With CCSD(T)//ωB97X-D3(BJ), we obtain for the gas-phase ion-pair formation e⁻ + AlMe(SH) → Al(SH)⁺ + CH3⁻ + e⁻ (remark: not checked against measurements) a thermodynamic energy threshold E_thr at 0 K of 10.21 eV. Calculations on the gas-phase dissociative electron attachment e⁻ + FeCp(OH) → FeCp⁻ + OH with r2SCAN-D4//ωB97X-D3(BJ) (remark: not checked against measurements) yield a thermodynamic energy threshold E_thr at 0 K of 3.63 eV. Calculations on the gas-phase dissociative electron attachment e⁻ + PCl2(OSiMe3) → PCl2⁻ + OSiMe3 with PBE0-D3(BJ)//ωB97X-D3(BJ) (remark: not checked against measurements) yield a thermodynamic energy threshold E_thr at 0 K of 2.76 eV. With CCSD(T)//ωB97X-D3(BJ), we obtain for dissociative electron attachment to gas-phase Mo(NH2) giving NH2⁻ and Mo (remark: not checked against measurements; a structure keeps a stray imaginary mode) a thermodynamic energy threshold E_thr at 0 K of 1.97 eV. With CCSD(T)//ωB97X-D3(BJ), we obtain for the reaction CHFClI(g) + e⁻ → CHFCl(g) + I⁻(g) (remark: not checked against measurements) a thermodynamic energy threshold E_thr at 0 K of -0.90 eV. Calculations on the gas-phase dissociative electron attachment e⁻ + HfBr(NMe2) → HfBr + NMe2⁻ with PBE0-D3(BJ)//ωB97X-D3(BJ) (remark: not checked against measurements; the spin-orbit correction may lower a closed shell slightly too much) yield a thermodynamic energy threshold E_thr at 0 K of 3.69 eV. With CCSD(T)//ωB97X-D3(BJ), we obtain for the gas-phase reaction e + CH2FCHF2 → CHF2CHF + H⁺ + 2e (parent molecule: 1,1,2-trifluoroethane) a thermodynamic energy threshold E_thr at 0 K of 17.91 eV. With ωB97M-V//ωB97X-D3(BJ), we obtain for the gas-phase dissociative electron attachment e⁻ + Nb(O)Me3 → Nb(O)Me2 + CH3⁻ (remark: not checked against measurements) a thermodynamic energy threshold E_thr at 0 K of 3.04 eV. With PBE0-D3(BJ)//ωB97X-D3(BJ), we obtain for the gas-phase dissociative ionization e⁻ + SnH3(OMe) → SnH2(OMe)⁺ + H + 2 e⁻ (remark: not checked against measurements) a thermodynamic energy threshold E_thr at 0 K of 10.34 eV. Calculations on the gas-phase dissociative ionization e⁻ + Ni(EtCp)F → NiF⁺ + EtCp + 2 e⁻ with r2SCAN-D4//ωB97X-D3(BJ) (remark: not checked against measurements) yield a thermodynamic energy threshold E_thr at 0 K of 13.01 eV. With B2GP-PLYP-D3(BJ)//ωB97X-D3(BJ), we obtain for the Cu(CO)⁺ + CO + 2e⁻ channel in electron ionization of gas-phase Cu(CO)2 (remark: not checked against measurements) a thermodynamic energy threshold E_thr at 0 K of 7.80 eV. Calculations on the gas-phase dissociative electron attachment e⁻ + Hhfac → CF3CCHC(O)CF3 + OH⁻ (parent molecule: hexafluoroacetylacetone (enol)) with ωB97M-V//ωB97X-D3(BJ) (remark: not checked against measurements) yield a thermodynamic energy threshold E_thr at 0 K of 3.53 eV. With r2SCAN-D4//ωB97X-D3(BJ), we obtain for the reaction CoH(CO)4(g) + e⁻ → Co(CO)4(g) + H⁻(g) (remark: not checked against measurements; the double hybrid and the other functionals disagree) a thermodynamic energy threshold E_thr at 0 K of 2.00 eV. With r2SCAN-D4//ωB97X-D3(BJ), we obtain for the gas-phase dissociative ionization e⁻ + SnH2Me2 → SnH2Me⁺ + CH3 + 2 e⁻ (remark: not checked against measurements) a thermodynamic energy threshold E_thr at 0 K of 9.89 eV. Calculations on the gas-phase ion-pair formation e⁻ + CoClBr → CoBr⁺ + Cl⁻ + e⁻ with CCSD(T)//ωB97X-D3(BJ) (remark: not checked against measurements) yield a thermodynamic energy threshold E_thr at 0 K of 9.29 eV. With ωB97M-V//ωB97X-D3(BJ), we obtain for the gas-phase dissociative ionization e⁻ + AlMe3(CO) → AlMe3⁺ + CO + 2 e⁻ (remark: not checked against measurements) a thermodynamic energy threshold E_thr at 0 K of 9.16 eV. With r2SCAN-D4//ωB97X-D3(BJ), we obtain for the dipolar dissociation (DD) channel e⁻ + HfF(OH)2 → F⁻ + [Hf(OH)2]⁺ + e⁻ (gas phase) (remark: not checked against measurements) a thermodynamic energy threshold E_thr at 0 K of 10.00 eV. Calculations on the reaction MoBr5(g) + e⁻ → MoBr4(g) + Br⁻(g) with ωB97M-V//ωB97X-D3(BJ) (remark: not checked against measurements) yield a thermodynamic energy threshold E_thr at 0 K of -2.27 eV. Calculations on the reaction RuO2Cl2(g) + e⁻ → RuOCl2(g) + O⁻(g) with r2SCAN-D4//ωB97X-D3(BJ) (remark: not checked against measurements; a ground state's spin is unsure) yield a thermodynamic energy threshold E_thr at 0 K of 2.75 eV. Calculations on the gas-phase dissociative electron attachment e⁻ + Sc(vinyl)Cl2 → ScCl2⁻ + C2H3 with CCSD(T)//ωB97X-D3(BJ) (remark: not checked against measurements; spin-contaminated) yield a thermodynamic energy threshold E_thr at 0 K of 2.13 eV. With ωB97M-V//ωB97X-D3(BJ), we obtain for the gas-phase dissociative electron attachment e⁻ + HfCl3(OSiMe3) → HfCl2(OSiMe3)⁻ + Cl (remark: not checked against measurements) a thermodynamic energy threshold E_thr at 0 K of 4.26 eV. Calculations on the electron-impact fragmentation of CH3CO gas into the positive ion CO⁺ and the negative ion CH3⁻ (parent molecule: acetyl radical) with CCSD(T)//ωB97X-D3(BJ) (remark: not checked against measurements) yield a thermodynamic energy threshold E_thr at 0 K of 14.31 eV. With ωB97M-V//ωB97X-D3(BJ), we obtain for the gas-phase dissociative ionization e⁻ + RhF(NH2) → Rh(NH2)⁺ + F + 2 e⁻ (remark: not checked against measurements; a ground state's spin is unsure) a thermodynamic energy threshold E_thr at 0 K of 11.70 eV. Calculations on the gas-phase dissociative ionization e⁻ + PH2(SMe) → PH2⁺ + SMe + 2 e⁻ with B2GP-PLYP-D3(BJ)//ωB97X-D3(BJ) (remark: not checked against measurements) yield a thermodynamic energy threshold E_thr at 0 K of 12.43 eV. With r2SCAN-D4//ωB97X-D3(BJ), we obtain for the gas-phase dissociative electron attachment e⁻ + CoCp(CNMe) → CoCp + CNMe⁻ (as loosely held pieces) (CNMe: methyl isocyanide) (remark: not checked against measurements) a thermodynamic energy threshold E_thr at 0 K of 2.63 eV. With PBE0-D3(BJ)//ωB97X-D3(BJ), we obtain for the gas-phase dissociative ionization e⁻ + MoMe(CO) → Mo(CO)⁺ + CH3 + 2 e⁻ (remark: not checked against measurements) a thermodynamic energy threshold E_thr at 0 K of 9.00 eV. With CCSD(T)//ωB97X-D3(BJ), we obtain for the gas-phase DEA reaction CrO2H2 + e⁻ → Cr(O)H2⁻ + O (remark: not checked against measurements; some of this molecule's thresholds have a large triples correction) a thermodynamic energy threshold E_thr at 0 K of 3.45 eV. With r2SCAN-D4//ωB97X-D3(BJ), we obtain for the gas-phase ion-pair formation e⁻ + PH(iPr) → PH⁻ + iPr⁺ + e⁻ (remark: not checked against measurements) a thermodynamic energy threshold E_thr at 0 K of 8.89 eV. With CCSD(T)//ωB97X-D3(BJ), we obtain for O-atom loss on electron ionization of gaseous SiOBr (products: SiBr⁺ + O + 2 e⁻) (remark: not checked against measurements) a thermodynamic energy threshold E_thr at 0 K of 12.84 eV. Calculations on the gas-phase dissociative electron attachment e⁻ + HfCl3(OMe) → HfCl2(OMe) + Cl⁻ with PBE0-D3(BJ)//ωB97X-D3(BJ) (remark: not checked against measurements) yield a thermodynamic energy threshold E_thr at 0 K of 1.72 eV. Calculations on the dipolar dissociation (DD) channel e⁻ + CClBr3 → Cl⁻ + [CBr3]⁺ + e⁻ (gas phase) with CCSD(T)//ωB97X-D3(BJ) (remark: not checked against measurements) yield a thermodynamic energy threshold E_thr at 0 K of 7.20 eV. Calculations on dissociative electron attachment to gas-phase Ni(OH)2 forming OH⁻ and Ni(OH) with B2GP-PLYP-D3(BJ)//ωB97X-D3(BJ) (remark: not checked against measurements; spin-contaminated; an electronic state is unsure) yield a thermodynamic energy threshold E_thr at 0 K of 2.69 eV.